ordered In$_{0.75}$Ga$_{0.25}$S (P2/m), sulfur-site selenium (SeS) (site 1 of 4), 1 in 16 by r2SCAN meta-GGA => length of lattice vector a 4.798 Å, b-axis lattice constant 3.885 Å, length of lattice vector c 20.80 Å, average nearest-neighbor distance at the 3-coordinate dopant site 2.649 Å, per-atom volume change ΔV/V$_{0}$ 0.845 %
Ca$_{4}$PbTe$_{5}$ (calcium lead telluride) (I4/mmm), (100) surface, 9.0 Å film by vdW-DF2 => EA 3.71 eV
V$_{2}$TaNb$_{2}$C$_{5}$ (vanadium tantalum niobium carbide) (C2/m), (110) surface, 11.6 Å film by r2SCAN meta-GGA => mean distance to the closest neighbouring atom 2.044 Å, slab thickness between the outermost nuclei 10.96 Å, smallest interatomic separation 1.877 Å
Ba2OHI, (100) film, about 12 Å thick (on the ordered crystal's own axes), with Ca for the outermost Ba by HSE06 hybrid DFT => ionization potential 5.87 eV